We ran DFT (r2SCAN) on Al4P2AsSb (space group P3m1) and found that its incompressibility is 75 GPa. We ran PET-MAD-S 1.6 (machine-learned potential) on Hf$_2$CS (space group P6$_3$/mmc, no. 194) (on the lattice of Hf2CSe) and found that its Hill-averaged shear modulus G$_H$ is 110.2 GPa, its Young's modulus (Voigt–Reuss–Hill average) is 260.6 GPa, its C$_{11}$ is 281.9 GPa, its C$_{12}$ is 56.23 GPa, its C$_{13}$ is 64.58 GPa and its C$_{33}$ is 296.1 GPa. When Ca$_2$LaBiO$_6$ (space group R$\bar{3}$, no. 148) is calculated with MACE-MPA-0+D3(BJ) (machine-learned potential), the ΔH$_f$ is -2.63 eV per atom. When BaCuPO4 (space group I-4) is calculated with SevenNet-l3i5 (machine-learned potential), the V/N is 17.0 Å3/atom. We ran MACE-MPA-0 (machine-learned potential) on MoRh$_2$Pt (space group Pmm2, no. 25) (+0.75% uniaxial strain along [010]) and found that its strain energy is 0.872 meV/atom and its uniaxial normal stress (compression negative) is 2.520 GPa. We ran MACE-MPA-0 (machine-learned potential) on Zn$_3$CdHfO$_6$ (space group R3m, no. 160) and found that its ΔH$_f$ is -1.76 eV per atom. We ran hybrid DFT (HSE06) on Rb3NbO4 (space group I-42m) and found that its V/N is 24.6 Å3/atom. We ran DFT (r2SCAN) on ordered CaAl$_{0.5}$Ga$_{0.5}$N (space group P4mm, no. 99) and found that its computed E$_{gap}$ is 0.00 eV. When Hf$_5$Sb$_4$ (space group I4/m, no. 87) (on the lattice of Hf5Bi4) is calculated with HSE12s, the computed E$_{gap}$ is 0.00 eV. When WFe$_5$ (space group P$\bar{6}$2m, no. 189) is calculated with DFT (r2SCAN) (remark: doubtful), the V/N is 10.9 Å3/atom. We ran DFT (r2SCAN) on ScMnBr5 (space group C2/c) and found that its V/N is 33.0 Å3/atom. We ran PET-MAD-S 1.6+D3(BJ) (machine-learned potential) on C$_6$H$_9$FO$_4$ (space group P2$_1$2$_1$2$_1$, no. 19) (at 6 GPa) and found that its softest optical mode frequency at q = 0 (negative if unstable) is 59.88 cm-1.